First-principles data

| compound | space group | system | theory | remark | result |
|---|---|---|---|---|---|
| MnAu₃Cd | No. 11 | - | DFT (PBEsol) | - | density of states N(E) averaged over approximately EF ± 0.2 eV 0.375 states/eV per atom; spin polarisation of the electronic states near the Fermi level -23.28 %; largest on-site spin moment 3.980 μ_B |
| C₉H₁₀P₂ | No. 4 | - | r2SCAN+D3(BJ) | doubtful | effective mass of electrons 3.05 m0 |
| C₄H₆O₂ | No. 14 | 1.5 GPa | evGW0@r2SCAN | - | theoretical bandgap energy 9.02 eV |
| Fe₂Ir | No. 63 | - | DFT (PBEsol) | not the ground state | density of states N(E) averaged over approximately EF ± 0.2 eV 1.217 states/eV per atom; largest on-site spin moment 0.000 μ_B |
| Ba3NbFe2S9 | P-3m1 | at 1 GPa | DFT (PBEsol) | - | density of states N(E) averaged over approximately EF ± 0.4 eV 0.554 states/eV per atom; spin polarisation of the electronic states near the Fermi level -31.69 %; largest on-site spin moment 2.598 μ_B |
| Hf₃Ru₂Ni | No. 123 | - | MS0 | - | density of states N(E) averaged over approximately EF ± 0.4 eV 0.615 states/eV per atom |
| Ca₂LuCo₇P₃ | No. 119 | - | PBEsol+DMFT | - | largest lasting magnetic moment of any d shell in the paramagnetic regime 0.812 μ_B; highest instantaneous on-site magnetic moment of the d electrons 1.548 μ_B; quasi-particle mass in units of the bare band mass 1.875 |
| SrMoPO₂ | No. 123 | - | DFT (r2SCAN) | - | density of states N(E) averaged over approximately EF ± 0.2 eV 0.306 states/eV per atom |